orthorhombic LaNdMn2As2Te2 (space group Pmm2, no. 25) by derived from the RPA on the spins' coupling (on r2SCAN+U's orbitals) -> lead of the best antiparallel order over parallel spins by the RPA 267 meV per magnetic atom
monoclinic Sr2RuNbO6 (space group P2_1/c, no. 14) by r²SCAN -> density 6.14 g/cm³, energy above competing phases 5 meV/atom, cohesive energy 6.03 eV/atom
tetragonal Nb5CuB3 (space group P4/mbm, no. 127) by r²SCAN -> density 7.97 g/cm³, energy above competing phases 46 meV/atom, cohesive energy 6.62 eV/atom, states at Fermi level 0.45 per eV per atom
tetragonal AgCuBr2 (space group P-4m2, no. 115) by r²SCAN -> magnetic moment 0.00 μB per atom